r²SCAN on r²SCAN+rVV10 geometries predicts that a surface Hf atom (bonded to 5 O, and to C of the adsorbate; 0.8 Å below the adsorbate-free surface's top heavy atom) beside intact adsorbed AlMe3 on clean (001) face of HfO$_{2}$ in the monoclinic phase (coverage 0.95 per nm²) (remark: the surface is metastable, as it has a lower form; at best metastable, as a reacted form is lower) has a Bader charge on Hf in the ground state of 2.58 e and a Bader charge on core-ionised Hf, counting the hole's positive charge of 2.66 e.
HSE06+D3(BJ)//r²SCAN+rVV10 predicts that a 6-atom Au nanocluster on a single-layer 1T-PtSe$_{2}$ nanosheet (lowest form found, unreacted with the surface) (remark: the same calculation in r2SCAN+rVV10 missed its lab check; the flat form isn't level) has an average adatom–adatom binding energy per atom of the cluster, isolated-adatom reference (positive = attractive) of 1.06 eV, a per-atom atomization energy of the supported cluster, to free atoms and the bare surface of 2.45 eV and a ΔE of fission into supported clusters of size 4 and 2 of 2.03 eV.
PBE0-D3(BJ)//ωB97X-D3(BJ) gives oxygen atom transfer between IrCl(CO)$_{2}$ and N$_{2}$O to give IrOCl(CO)$_{2}$ and N$_{2}$ in the gas phase (remark: the same calculation in ωB97M-V missed its lab check on activation energies; strong spin-orbit coupling is left out; a far lower saddle may exist) a H(TS) − H(separated reactants) at 298 K on the triplet (S = 1) surface of 196.7 kJ/mol.
r²SCAN+rVV10 gives the band of the Ir-O stretch of O bonded to Ir and Mo (2 modes per cell) at the reacting site before the step MoO2Cl* → MoO2* + Cl* (earlier: MoO2Cl2 dissociates at its bond to Cl) on bare (111)-oriented Ir (1.0 nm² cell) (remark: not checked against measurements) an integrated IR absorption intensity per cell, polarised along the surface normal of 0.6 km/mol.
transition-state theory on PBEsol with r²SCAN+rVV10's prefactor gives a single Al adatom at a type-A step edge (square microfacet) of Mg(0001) (remark: the same calculation in r2SCAN+rVV10 missed its lab check on barriers; the adatom is metastable, as it's lower once it enters or rearranges the surface) a single-path hop rate of a step-attached adatom along the step foot at 25 °C of 70000 s⁻¹, a single-path hop rate of a step-attached adatom along the step foot at 100 °C of 2.7e+06 s⁻¹, a single-path hop rate of a step-attached adatom along the step foot at 250 °C of 1.7e+08 s⁻¹ and a single-path hop rate of a step-attached adatom along the step foot at 400 °C of 1.7e+09 s⁻¹.
r2SCAN meta-GGA predicts that a Ga atom (bonded to 4 O at 1.86 to 1.90 Å) in In-Ga-Zn oxide (amorphous, 2:3:1 metal atomic ratio) (defect-free, quenched sample 3) (remark: such values missed their lab check; a learned potential made the glass) has a ⁷¹Ga quadrupole coupling constant (C_Q) of -11.7 MHz and a η (EFG) of 0.78.
B2GP-PLYP-D3(BJ)//ωB97X-D3(BJ) gives the gas-phase dissociative electron attachment e⁻ + TiH(vinyl)3 → TiH(vinyl)2⁻ (rearranged) + C2H3 (remark: not checked against measurements) a thermochemical threshold at 0 K of 2.47 eV.
LAK on r²SCAN geometries predicts that a Ga atom (bonded to 6 O; 3.86 Å from the defect) at an O vacancy (charge 0; the missing O was bonded to 2 In and 1 Ga; nearest metals In at 1.6 Å, Ga at 1.8 Å, In at 2.7 Å, Ga at 3.0 Å and Ga at 3.3 Å) in amorphous In-Ga oxide (In:Ga = 1:2) (remark: such values missed their lab check; a learned potential made the glass) has a ⁷¹Ga quadrupole coupling constant (C_Q) of 15.1 MHz.
HISS gives Ag at the Al position in alpha-Al$_{2}$O$_{3}$ (R$\bar{3}$c) (net spin 2 μB at charge 0 and 1 μB at charge -1) (remark: such values missed their lab check) a lattice relaxation energy in charge state 0, starting from the relaxed structure of charge state -1 of 1.23 eV, a Huang–Rhys factor in charge state 0, starting from the geometry of charge state -1 of 21, an effective harmonic phonon energy of the q = 0 potential energy curve in the 0/-1 configuration coordinate diagram of 48 meV, a lattice relaxation energy in charge state -1, starting from the relaxed structure of charge state 0 of 1.31 eV, a Huang–Rhys factor in charge state -1, starting from the geometry of charge state 0 of 23 and an effective harmonic phonon energy of the q = -1 potential energy curve in the 0/-1 configuration coordinate diagram of 47 meV.
PBEsol on HSE06 geometries gives Cu on Ge's site in rutile GeO2 (P42/mnm) (charge 0, spin 3/2, about Cs symmetry, nucleus: O with 2 Ge at 1.97 to 2.02 Å and 1 Cu at 1.98 Å, 1.98 Å from the atom with the most spin) (remark: not a gapped ground state in this method) an a$_{iso}$(¹⁷O) of -19.0 MHz, an A$_{dip}$(¹⁷O) (A∥ = A$_{iso}$ + 2A_dip) of -10.4 MHz, a ¹⁷O quadrupole coupling constant of 1.89 MHz and an integrated spin magnetization in the atom's Voronoi volume of 0.502 electrons.
DD-PBE0 on HSE06 geometries predicts that Zn at the Sn position in tetragonal rutile SnO$_{2}$ (charge +1, spin 3/2, about Cs symmetry, nucleus: O with 2 Sn at 2.18 to 2.19 Å and 1 Zn at 2.28 Å, 2.88 Å from the atom with the most spin) (remark: a lower, rearranged state exists) has an a$_{iso}$(¹⁷O) of -16.4 MHz, an A$_{dip}$(¹⁷O) (A∥ = A$_{iso}$ + 2A_dip) of -44.0 MHz, a ¹⁷O quadrupole coupling constant of -13.7 MHz and an integrated spin magnetization in the atom's Voronoi volume of 0.928 electrons.
a mean-field microkinetic model on RPBE//rev-vdW-DF2 (worse than guessing on published processes) gives Mo growth on Mo(111) by thermal ALD with CpMo(η³-allyl)(CO)2 as the precursor and O$_{2}$ followed by H$_{2}$ as co-reactants (doses: 10 Pa for 2 s then 100 Pa for 10 s then 100 Pa for 10 s, with 5 s purges) (remark: this model missed its lab check; the precursor already loosens a ligand as it lands; the model has no sink for the precursor's carbon, so any that stays limits growth; no sign that the precursor is stable; saturation is unsure, as dense layers rebuild the surface; near this end, the outcome rests on a by-product's vapour pressure, which is very unsure; near this end, the cycles swing, perhaps falsely, and their mean is taken; near this end, etching may be this functional's error) an atomic layer deposition window, upper temperature (scanned 50–400 °C) of 325 °C.
optB88-vdW//rev-vdW-DF2 gives the elementary step *Ti(CH$_{3}$)Cl → *Ti(CH$_{3}$) + *Cl on the Si/Ti-terminated (131) facet of TiSi$_{2}$ (C54 structure, a < b < c) (remark: this method puts whole depositions too far uphill) a ΔE of reaction with adsorbates at infinite separation of 1.00 eV.
PBEsol on r²SCAN geometries predicts that Ti at the Mo position in Mo$_{2}$C (Pbcn) (remark: not checked against measurements) has a solution energy of Ti relative to bulk Ti and bulk Mo of -1.35 eV.
rev-vdW-DF2 gives the band of the Si-H stretch of SiH bonded to three Si (5 modes per cell) at the reacting site before the step Si-H* + MoOCl4 → Si-MoOCl3* + HCl on 2×1-reconstructed (100) face of silicon with one hydrogen atom chemisorbed on every dimer atom (1.2 nm² cell) (remark: not checked against measurements) an integrated IR absorption intensity per cell, polarised along the surface normal of 86 km/mol.
transition-state theory with Eckart tunneling on PW6B95-D3(BJ)//ωB97X-D3(BJ) gives the gas-phase protolysis SiF3I + HI → SiF2I2 + HF (remark: the same calculation in ωB97M-V missed its lab check on rates) a log10 of the high-pressure-limit rate constant (cm³ molecule⁻¹ s⁻¹) at 100 °C of -37.3, a log10 of the high-pressure-limit rate constant (cm³ molecule⁻¹ s⁻¹) at 200 °C of -32.2, a log10 of the high-pressure-limit rate constant (cm³ molecule⁻¹ s⁻¹) at 300 °C of -28.9 and a log10 of the high-pressure-limit rate constant (cm³ molecule⁻¹ s⁻¹) at 400 °C of -26.5.